Calculated properties

CuAl3P2Se2 (P-4m2, #115), (001) surface plane; r2SCAN; surface energy: 0.34 J/m²
Zr8C3N2 (C2/m), (110) surface; r2SCAN; surface energy: 2.16 J/m²
CePt2Au3 (Imm2, #44), (010) surface plane; r2SCAN; surface energy: 1.26 J/m²
Ti3Ru (Immm, #71), (112) surface plane; LDA; surface energy: 2.40 J/m²
Cu2GeTe3 (Imm2), (101) surface; r2SCAN; surface energy: 0.32 J/m²
PaPt2Al (P6_3/mmc, #194), (10-13) surface plane; r2SCAN; surface energy: 1.69 J/m²
La7ScTi8Sb8O48 (P312), (10-11) surface; r2SCAN; surface energy: 0.95 J/m²
Sc2NiIr5B2 (P4/mbm, #127), (211) surface plane, no spin; r2SCAN; surface energy: 2.35 J/m²